Task: estimate the PBEsol+DMFT result for AuMnY2C (P4/mmm, No. 123).
Answer: maximum dynamically screened moment of a d shell in the paramagnetic state 2.811 Bohr magnetons and largest instantaneous d-electron local moment 3.144 Bohr magnetons

Q: What does r2SCAN meta-GGA give for O substituting for F (2-fold site) in YCoF5 (C2/c) (1 in 20)?
A: The total magnetic moment per cell is 13 Bohr magnetons and the maximum spin magnetic moment on a single atom is 2.852 Bohr magnetons.

Q: What does GGA-PBEsol give for GaIr2YSi(100) (P4/nmm, No. 129) (d_slab = 10.2 Å)?
A: The N(E) within ~0.2 eV of EF is 0.645 states/eV per atom.

Task: estimate the vdW-DF2 result for the (110) surface of Fe5Al4Si (P4/mmm) (4.0 Å film) (remark: doubtful: it includes the strain energy of another functional's geometry).
Answer: surface energy σ 1.38 J/m²

Task: estimate the r2SCAN meta-GGA result for a neutral Pu vacancy in PuAl3 (Pm-3m) (32-atom cell, Pu-rich) (remark: doubtful: it includes the strain energy of another functional's geometry).
Answer: E_f 2.70 eV

Q: What does MACE-MPA-0 (machine-learned potential) give for MgCaP (I4/mmm, No. 139)?
A: The incompressibility is 52 GPa.

Q: What does HSE06 hybrid DFT give for SnCd2Pb2Se5(010) (R-3m, No. 166) (d_slab = 8.4 Å)?
A: The E_vac − E_VBM is 5.05 eV.

Task: estimate the GGA-PBEsol result for lead orthogermanate (Fddd, No. 70).
Answer: average high-frequency dielectric constant 5.691 and long-wavelength refractive index n∞ averaged over polarisation directions 2.385

Task: estimate the r2SCAN+rVV10 result for a neutral Ir vacancy (next to 8 Al, 3 Cu and 3 Ir) in Al4CuNi2Ir (Pmm2, No. 25) (32-atom supercell, referenced to the pure elements).
Answer: E_f 1.69 eV

Task: estimate the WC result for the (010) surface of Sc6PtCu5 (Cmmm) (6.8 Å film).
Answer: electron work function 2.90 eV

Task: estimate the optB88-vdW result for the neutral Au self-interstitial in Au2Pt (I4/mmm, No. 139) (27-atom host supercell, Pt-rich regime) (remark: doubtful: it includes the strain energy of another functional's geometry).
Answer: E_f 7.25 eV

Q: What does EAM (force field) give for Mo6Ti(100) (Fmmm, No. 69) (d_slab = 4.7 Å)?
A: The surface energy σ is 2.34 J/m².

Q: What does HISS+SOC give for TeAsI (P21/m)?
A: The calculated E_gap is 1.35 eV.

Task: estimate the r2SCAN meta-GGA result for AlRhIrMg (F-43m, No. 216).
Answer: lattice parameter a 6.051 Å, ρ_calc 10.39 g/cm^3, average nearest-neighbor distance ⟨dNN⟩ 2.620 Å and minimum nearest-neighbour distance 2.620 Å

Task: estimate the PET-MAD-S 1.6 (machine-learned potential) result for a Bi substitutional on Ta in γ′-Co3Ta (substituted fraction x = 1/8).
Answer: substitutional energy 3.15 eV

Task: estimate the r2SCAN meta-GGA result for an isolated sheet of Sn2MoHfSe8 (C2/m, No. 12) (1L nanosheet) (remark: not the ground state).
Answer: N(E) within ~0.2 eV of EF 0.273 states/eV per atom, spin polarization around the Fermi energy 51.23 % and maximum spin magnetic moment on a single atom 1.684 Bohr magnetons